Simulation summary

Crystal	Space group	Method	Remark	Highest Γ-point phonon frequency [cm^-1]
C5H6O4	P-1, triclinic	r2SCAN+rVV10	without LO-TO splitting	3179
Cd2 H2 O6 S1	C2/c, monoclinic	r²SCAN	without LO-TO splitting	3654